{"formula": "amorphous InGaZnO4 of low density (5.24 g/cm³)", "case": "Zn atom (bonded to 4 O at 1.86 to 2.39 Å), defect-free, quenched sample 1", "xc": "r²SCAN with semicore states", "remark": "such values missed their lab check; a learned potential made the glass", "⁶⁷Zn quadrupolar coupling constant C_Q [MHz]": 42.1}